trigonal WMoSe$_{2}$Te$_{2}$ (#156), biaxially strained by -0.5% in the (0001) plane / optB88-vdW / hole mass (harmonic mean over directions) 1.109 m_e / energy relative to the unstrained cell 0.755 meV/atom / mean in-plane stress, positive in tension -1.002 GPa
Li2SbNbO6 (R-3), -1% uniaxial strain along [11-20] / DFT (PBEsol) (remark: doubtful) / hole mass (harmonic mean over directions) 2.007 m_e
PbGeSiO6 (P2), on the lattice of SnGeSiO6 / DFT (PBE) (remark: doubtful) / hole mass (harmonic mean over directions) 3.920 m_e
monoclinic ScGaAl$_{6}$N$_{8}$ (#12), biaxially strained by -1.5% in the (100) plane / DFT (PBEsol) / hole mass (harmonic mean over directions) 0.547 m_e / energy relative to the unstrained cell 6.065 meV/atom / mean in-plane stress, positive in tension -7.409 GPa
monoclinic GaYN$_{2}$ (#8) / DFT (PBE) (remark: doubtful) / hole mass (harmonic mean over directions) 2.279 m_e
WSSe, ultrathin sheet, ε$_{yy}$ = +3%, other strain components zero, y in-plane and ⊥ shortest lattice vector / GFN1-xTB (tight binding) (remark: doubtful) / hole mass (harmonic mean over directions) 0.733 m_e
B1 rubidium bromide, biaxially strained by +1% in the (001) plane / DFT (r2SCAN) / hole mass (harmonic mean over directions) 1.452 m_e
monoclinic ordered Cd$_{0.5}$Hg$_{0.5}$Br$_{2}$ (#12), fixed CdHgCl$_{4}$ cell / DFT (LDA) / hole mass (harmonic mean over directions) 0.634 m_e